Simulation summary

MACE-MPA-0+D3(BJ) (machine-learned potential) predicts that 2H-Ge ((10-10) plane strained biaxially by -2.4%) has a minimum optical phonon frequency ω_min at the Γ point (imaginary modes negative) of 70.79 1/cm. PBE gives tetragonal LaOCl ((100) plane strained biaxially by +4.5%) a minimum optical phonon frequency ω_min at the Γ point (imaginary modes negative) of 76.16 1/cm, a direction-averaged optical dielectric constant of 4.142 and a long-wavelength index of refraction (isotropic average) of 2.035. PET-OMat-S (machine-learned potential) gives Fe2 Mn1 Ni2 [I4mm] a minimum optical phonon frequency ω_min at the Γ point (imaginary modes negative) of 111.1 1/cm. PBE predicts that chalcopyrite ZnSnAs2 [I-42d] has a minimum optical phonon frequency ω_min at the Γ point (imaginary modes negative) of 62.71 1/cm. r²SCAN predicts that Ga1 In2 P3 [Imm2] (uniaxial strain ε = -1.6% along [001]) has a minimum optical phonon frequency ω_min at the Γ point (imaginary modes negative) of 71.51 1/cm. PET-OMAD-S (machine-learned potential) gives Ge3Si [P-3m1] (+1% biaxial strain in the (11-20) plane) a minimum optical phonon frequency ω_min at the Γ point (imaginary modes negative) of 51.02 1/cm. PBEsol gives rock-salt HfC [Fm-3m] (+0.5% uniaxial strain along [001]) a minimum optical phonon frequency ω_min at the Γ point (imaginary modes negative) of 440.6 1/cm. non-SCC DFTB (tight binding) gives C2 Si1 [P-3m1] ((0001) plane strained biaxially by +0.5%) a minimum optical phonon frequency ω_min at the Γ point (imaginary modes negative) of 225.5 1/cm. vdW-DF-C09 predicts that a sheet of Cd1 I2 has a minimum optical phonon frequency ω_min at the Γ point (imaginary modes negative) of 24.69 1/cm. PBE gives Mn1 O4 Ti1 [Cmmm] a minimum optical phonon frequency ω_min at the Γ point (imaginary modes negative) of 84.22 1/cm. PBE predicts that Cd1 Mg1 O3 Zn1 [P3m1] (uniaxial strain ε = +1.5% along [0001]) has a minimum optical phonon frequency ω_min at the Γ point (imaginary modes negative) of 61.30 1/cm. PBEsol predicts that SrBaHf2O6 [Fm-3m] has a minimum optical phonon frequency ω_min at the Γ point (imaginary modes negative) of -131.4 1/cm. r²SCAN gives ordered Sn0.25Ge0.75 [P63mc] ((0001) in-plane biaxial strain of +1%, no out-of-plane cell relaxation) a minimum optical phonon frequency ω_min at the Γ point (imaginary modes negative) of 41.91 1/cm. PBE gives cubic NaTaO3 [Pm-3m] (+3% uniaxial strain along [001]) a minimum optical phonon frequency ω_min at the Γ point (imaginary modes negative) of -201.2 1/cm. EDIP (force field) gives 2H-SiC (uniaxial strain ε = -1% along [11-20]) a minimum optical phonon frequency ω_min at the Γ point (imaginary modes negative) of 304.9 1/cm. PET-MAD-S 1.6 (machine-learned potential) predicts that C2 Hf1 Ta1 [P-6m2] has a minimum optical phonon frequency ω_min at the Γ point (imaginary modes negative) of -178.3 1/cm. PET-MAD-S 1.6 (machine-learned potential) gives Hf2 Nb1 Si4 V1 [Pmmm] a minimum optical phonon frequency ω_min at the Γ point (imaginary modes negative) of -134.2 1/cm. MACE-MPA-0 (machine-learned potential) predicts that Sr2NbTiO6 [I4/m] has a minimum optical phonon frequency ω_min at the Γ point (imaginary modes negative) of -28.30 1/cm. PBEsol predicts that Ca1 Te1 [P63/mmc] has a minimum optical phonon frequency ω_min at the Γ point (imaginary modes negative) of 55.08 1/cm, a direction-averaged optical dielectric constant of 5.123, a long-wavelength index of refraction (isotropic average) of 2.263 and a refractive index difference ne − no of 0.275. PW91 gives a sheet of TaS2 (+2.4% biaxial strain in its plane) a minimum optical phonon frequency ω_min at the Γ point (imaginary modes negative) of 203.9 1/cm. GFN1-xTB (tight binding) predicts that zinc-blende GaP [F-43m] (-2% biaxial strain in the (001) plane) has a minimum optical phonon frequency ω_min at the Γ point (imaginary modes negative) of 311.0 1/cm. PBE predicts that ordered Cs0.25K0.75Cl [Pm-3m] ((001) plane strained biaxially by -0.8%) has a minimum optical phonon frequency ω_min at the Γ point (imaginary modes negative) of 32.28 1/cm. PBEsol predicts that Mg2HgZnO4 [P4mm] has a minimum optical phonon frequency ω_min at the Γ point (imaginary modes negative) of 42.37 1/cm. MACE-MPA-0 (machine-learned potential) predicts that Mg1 Se4 Y2 [Fd-3m] has a minimum optical phonon frequency ω_min at the Γ point (imaginary modes negative) of 49.48 1/cm. PBEsol gives Al2 N3 Y1 [Immm] (at the lattice parameters of YSc2N3) a minimum optical phonon frequency ω_min at the Γ point (imaginary modes negative) of -312.4 1/cm. AM05 gives Ba1 Pb3 [Pm-3m] a minimum optical phonon frequency ω_min at the Γ point (imaginary modes negative) of -32.69 1/cm. PBE gives Bi1 Cu1 O3 [R-3c] a minimum optical phonon frequency ω_min at the Γ point (imaginary modes negative) of 54.16 1/cm. PET-OMat-S (machine-learned potential) predicts that Mg2CdZnTe4 [Pm] has a minimum optical phonon frequency ω_min at the Γ point (imaginary modes negative) of 31.47 1/cm. MACE-MPA-0 (machine-learned potential) gives Fe3 Li2 Nb1 O8 [R-3m] (remark: not the ground state) a minimum optical phonon frequency ω_min at the Γ point (imaginary modes negative) of 52.67 1/cm. CHGNet 0.3.0 (machine-learned potential) predicts that ordered Sc0.8Al0.2N [I4/mmm] (at 5 GPa) has a minimum optical phonon frequency ω_min at the Γ point (imaginary modes negative) of -219.4 1/cm. MACE-MPA-0 (machine-learned potential) predicts that Nb1 O6 Ru1 Sr2 [C2/m] has a minimum optical phonon frequency ω_min at the Γ point (imaginary modes negative) of 53.25 1/cm. PBE predicts that ZrSiO4 [P63mc] has a minimum optical phonon frequency ω_min at the Γ point (imaginary modes negative) of 22.13 1/cm.